{"compound": "MgLu2HfO6", "space_group": "R-3", "method": "PBEsol", "bulk modulus [GPa]": 114}